Within r2SCAN meta-GGA, vacancy-assisted Mo migration in tetragonal Nb4N3 [I4/mmm] (replacing niobium, with a niobium-site vacancy as its partner) is found to have a Bader charge of Mo (at the transition state) of 1.02 e, a magnetic moment of Mo (at the transition state) of 0 μB, a relaxation volume (at the transition state) of -4.8 Å³ and a shortest Mo-N distance (at the transition state) of 2.13 Å. Within r2SCAN on r2SCAN+rVV10 geometries, a surface Mo atom (bonded to 2 O and 10 Mo, and to O of the adsorbate; 1.1 Å below the adsorbate-free surface's top heavy atom) beside reacted BuPO3H2 (split into C4H10O3P (on Mo) and H (on O)) on Mo(110), with half a layer of O in threefold hollows (2×1) (coverage 0.55 per nm²) (remark: other products may be lower) is found to have a Bader charge of Mo (ground state) of 0.79 e and a Bader charge of Mo (with the core hole, counting its charge) of 0.33 e.